Computed values

compound, system, method, remark, result
hydroxylated alpha-phase Al2O3 (0001) with 15.3 × 10¹⁴ bridging OH groups per cm², "C atom (in C4FeO4; bonded to O and Fe; C-O 1.15 Å, C-Fe 1.79 Å; one of 2 alike) of the adsorbed product of the step Fe(CO)5 → Fe(CO)4* + CO, coverage 0.73 per nm²", r2SCAN on r2SCAN+rVV10 geometries, "the product may have lower forms; less sure, as electrons probably drifted into a level that the hole pulls down", "Bader charge on core-ionised C, counting the hole's positive charge 0.40 e; adsorbate Bader electron gain in the core-hole state (overstates charge transfer) 0.19"
α-cristobalite SiO2(101) slab with single (Q3) silanols at a coverage of 4.9 nm⁻², "C atom (in C12H14O3Y; bonded to 3 C and Y; C-C 1.41 to 1.50 Å, C-Y 2.69 Å) of the adsorbed product of the step O-Y(MeCp)2* + O3 → O-Y(MeCp)(MeCpO3)* (earlier: Y(MeCp)3 binds at O-H and loses MeCp as MeCpH), coverage 0.61 per nm²", r2SCAN on r2SCAN+rVV10 geometries, the product may have lower forms, "ground-state q_Bader(C) -0.12 e; Bader charge on core-ionised C, counting the hole's positive charge -1.26 e; adsorbate Bader electron gain in the core-hole state (overstates charge transfer) 0.08"